crystal, space group, case, experimental value, method, remark, electron work function [eV]
palladium silicide, "P-62m, no. 189", "(10-10) surface, outer planes as cut: Pd/Si/Pd/Pd2Si at depths of 0.0/0.3/0.7/2.2 Å", Pd2Si (P-62m): work function = 5.1 eV (approximate mid-value of reported values), RPBE//rev-vdW-DF2, not checked against measurements, 4.53